Computed values

crystal	space group	case	method	remark	result
hexagonal W4VN5	No. 187	-	WC	-	V/N 9.8 Å³/atom
orthorhombic Pt2Rh3Au4	No. 42	-	DFT (LDA)	-	spin polarization around the Fermi energy -7.78 %; max. atomic spin moment ms 0.427 Bohr magnetons
Hg2ZnSSe2	Imm2	-	Stillinger-Weber (force field)	without LO-TO splitting	top zone-centre optical mode 419 cm^-1
tetragonal CdAs2	No. 98	uniaxial strain ∥ [110]: -2.4%, transverse dimensions constant	GLLB-SC	-	computed Eg^dir 1.212 eV
cubic TiMnRhGe	No. 216	(001) biaxial strain, ε = +0.8%	hybrid DFT (HSE06)	without LO-TO splitting	top zone-centre optical mode 286 cm^-1
rhombohedral Mg4Zn2In	No. 166	-	hybrid DFT (HSE06)	doubtful: it includes the strain energy of another functional's geometry	E_f 0.00 eV atom⁻¹
cubic NaAg3ZrSe4	No. 215	(111) biaxial strain, ε = -1%	DFT (PBEsol)	-	static dielectric constant ε0 7.5
orthorhombic CaAg3Si2	No. 65	fixed CaAg3Ga2 cell	DFT (r2SCAN)	-	average nearest-neighbour interatomic distance 2.778 Å; mean bond length between the Si site and its 8 nearest neighbours 2.717 Å